Simulation summary

Crystal & System & Theory & Ge 4s character of the orbital vacated on vertical ionization [%] & Ge 4p character of the orbital vacated on vertical ionization [%] & Cl 3p character of the orbital vacated on vertical ionization [%] & F 2p character of the orbital vacated on vertical ionization [%] & Contribution from outside the free atoms' occupied shells to the orbital emptied by vertical ionisation [%] & rms radius of the hole orbital for vertical ionization [Å] \\
\hline
gaseous GeF2Cl & name: chlorodifluorogermyl radical & ωB97M-V//ωB97X-D3(BJ) & 32 & 23 & 22 & 19 & 5 & 1.7 \\